Computed values

TASK run on an O vacancy with added N near the interface of orthorhombic Hf0.5Zr0.5O2(100) on amorphous Al2O3, 0.7 Å into the amorphous Al2O3 from interface 1 (remark: one site in one model; a metastable level in HSE06; the glass itself may hold the carrier; the defect moves or rebonds away from this site; includes a wider rearrangement of the stack; the same calculation in HSE06 missed its lab check) finished: (+3/+2) charge transition level above the VBM of orthorhombic Hf0.5Zr0.5O2 = 0.97 eV
r2SCAN + T-matrix and Boltzmann transport run on wurtzite GaN (P63mc), B on N's site, charge -1, 1 unpaired electron, no free-carrier scattering, 1e20 defects/cm³, averaged over directions (remark: this method missed its lab check on dopants that give free carriers; the defect's scattering is probably a little low; leaves out scattering by the defect's spin or reorientation; the change in the bonds probably reaches beyond the atoms calculated) finished: κ_lat at 300 K with the defect modeled as a pure force-constant perturbation = 102 W/mK
HSE06+D3(BJ)//r2SCAN+rVV10 run on a 2-atom Ti cluster on 4H-SiC(0001), with one H on each top Si atom, lowest form found, including any reaction with the surface (remark: the same calculation in r2SCAN+rVV10 missed its lab check; it reacts with the surface, and a lower structure may well be missing) finished: island binding energy per atom with respect to well-separated adatoms (> 0 if bound) = 0.91 eV
ωB97M-V//ωB97X-D3(BJ) run on the gas-phase abstraction B(CH3)3 + NH2 → B(CH2)(CH3)2 + NH3 finished: ΔH of reaction at 298 K = -46.4 kJ mol⁻¹, molar Gibbs energy change on reaction at 100 °C and a pressure of 1 bar = -48.9 kJ mol⁻¹, molar Gibbs energy change on reaction at 200 °C and a pressure of 1 bar = -50.1 kJ mol⁻¹, molar Gibbs energy change on reaction at 300 °C and a pressure of 1 bar = -51.4 kJ mol⁻¹, molar Gibbs energy change on reaction at 400 °C and a pressure of 1 bar = -52.7 kJ mol⁻¹
PBEsol run on a 5-atom Nb cluster on Cu(100), lowest form found, unreacted with the surface (remark: the same calculation in r2SCAN+rVV10 missed its lab check; the program warned about an electronic state) finished: E_b = (E_slab + n E_atom − E_cluster/slab)/n = 6.29 eV
r2SCAN run on amorphous In-Ga-Zn oxide (In:Ga:Zn = 5:1:3), O atom (bonded to 3 In and 1 Zn; 3.59 Å from the defect) at interstitial H (charge -1; as a hydroxyl; nearest metals In at 2.5 Å, In at 2.5 Å, Zn at 2.5 Å, In at 2.6 Å and In at 2.7 Å) (remark: not checked against measurements; a learned potential made the glass; it may ionize in a larger cell; metals trap two of the electrons, and in HSE06 such forms are almost never as stable as charge +1; includes a lasting rearrangement of the glass; without the cell's charged background, about 0.2 eV higher per unit of positive charge; with the core hole its sign may differ) finished: initial-state oxygen 1s core-electron binding energy minus its mean value in the film without defects = -0.05 eV, initial-state O 1s core-level shift (CLS) from the same atom's binding energy in the pristine structure = -0.13 eV
HSE06 run on cubic diamond (C), O-vacancy complex, global-minimum configuration found for each charge state (remark: it may have changed its form) finished: E_v-referenced +1/0 charge-state transition energy at -2% biaxial strain in the (001) plane, most favourable orientation = 1.695 eV
r2SCAN run on zinc-blende GeSi, interstitial O adjacent to interstitial F, an ordered alloy, charge +1, Cs symmetry, local vibrational mode: the 3rd highest of 5, mainly a stretch of Ge-O finished: ν_harm = 575 cm^-1, ω_harm (64-site cell, 1 k-point) = 576 cm^-1, harmonic vibrational frequency with ¹⁸O substituted for ¹⁶O at the defect O atom = 556 cm^-1, harmonic frequency with one ²⁸Si atom 1.61 Å from the defect's O replaced by ³⁰Si = 569 cm^-1